{"compound": "B1 CaSe", "experiment": "band gap 3.85 eV (NaCl structure, 2 K, indirect, X-Gamma)", "method": "HSEsol", "calculated VBM–CBM gap [eV]": 2.9}